Calculated properties

According to HSE06 on r2SCAN geometries, a Ga atom (bonded to 5 O at 1.89 to 2.01 Å) in amorphous oxide of Ga and Zn in the atomic ratio 1:1 (defect-free quenched configuration #2) (remark: such values missed their lab check; a learned potential made the glass) has a NQCC C_Q for Ga-71 of 23.4 MHz.

At the DFT-r2SCAN level, a Ga atom (bonded to 4 O; 3.52 Å from the defect) at interstitial H (charge +1; as a hydroxyl; nearest metals Ga at 2.3 Å, In at 2.4 Å, Ga at 2.5 Å, Ga at 2.8 Å and In at 3.0 Å) in amorphous indium gallium zinc oxide with an atomic ratio of In:Ga:Zn = 2:1:1 (remark: such values missed their lab check; a learned potential made the glass) shows a NQCC C_Q for Ga-71 of -20.2 MHz and a quadrupolar asymmetry parameter ηQ of 0.53.

According to DFT-r2SCAN, a Ga atom (bonded to 4 O; 2.73 Å from the defect) at an O vacancy (charge +2; the missing O was bonded to 1 In, 1 Ga and 2 Zn; nearest metals Zn at 1.6 Å, In at 2.3 Å, Zn at 2.3 Å, Ga at 2.7 Å and In at 3.4 Å) in a-InGaZnO4 (cooling rate 270 K/ps) (remark: such values missed their lab check; a learned potential made the glass) has a NQCC C_Q for Ga-71 of -21.2 MHz and a quadrupolar asymmetry parameter ηQ of 0.57.

According to LAK on r2SCAN geometries, a Ga atom (bonded to 4 O; 3.77 Å from the defect) at an O vacancy holding one H (charge +1; as H on metal; the missing O was bonded to 3 Ga; nearest metals Ga at 1.7 Å, Ga at 1.9 Å, Ga at 2.5 Å, Ga at 3.1 Å and Ga at 3.5 Å) in amorphous Ga2O3 (a-Ga2O3) (remark: such values missed their lab check; a learned potential made the glass) has a NQCC C_Q for Ga-71 of -5.3 MHz.

According to HSE06 on r2SCAN geometries, a Ga atom (bonded to 5 O; to 4 O without the defect; 3.24 Å from the defect) at an O vacancy (charge +2; the missing O was bonded to 3 Ga; nearest metals Ga at 2.0 Å, Ga at 2.2 Å, Ga at 2.3 Å, Ga at 3.2 Å and Ga at 3.9 Å) in amorphous oxide of In and Ga in the atomic ratio 1:5 (remark: such values missed their lab check; a learned potential made the glass; the sign means little, as η is near 1) has a NQCC C_Q for Ga-71 of -19.3 MHz.

At the HSE06 on r2SCAN geometries level, a Ga atom (bonded to 5 O at 1.86 to 2.28 Å) in amorphous indium gallium zinc oxide with an atomic ratio of In:Ga:Zn = 1:2:1 (defect-free quenched configuration #1) (remark: such values missed their lab check; a learned potential made the glass) shows a NQCC C_Q for Ga-71 of -13.2 MHz.

At the DFT-r2SCAN level, a Ga atom (with a share of the trapped electrons; neighbours O at 1.86, 1.93 and 1.96 Å; nearest metal In at 2.70 Å; 1.8 Å from the defect) at an O vacancy (charge 0; the missing O was bonded to 3 In and 1 Ga; nearest metals Ga at 1.8 Å, In at 2.0 Å, In at 2.4 Å, In at 2.5 Å and Ga at 3.5 Å) in amorphous In-Ga-Zn oxide (In:Ga:Zn = 2:1:2) (remark: such values missed their lab check; a learned potential made the glass) shows a NQCC C_Q for Ga-71 of -14.0 MHz and a quadrupolar asymmetry parameter ηQ of 0.33.

At the DFT-r2SCAN level, a Ga atom (bonded to 5 O; 3.71 Å from the defect) at an O vacancy holding two H (charge +2; as one H on metal and a hydroxyl; the missing O was bonded to 3 In; nearest metals In at 1.8 Å, In at 2.5 Å, In at 2.7 Å, Zn at 3.3 Å and In at 3.5 Å) in amorphous indium gallium zinc oxide with an atomic ratio of In:Ga:Zn = 3:1:1 (remark: such values missed their lab check; a learned potential made the glass) shows a NQCC C_Q for Ga-71 of 12.5 MHz and a quadrupolar asymmetry parameter ηQ of 0.38.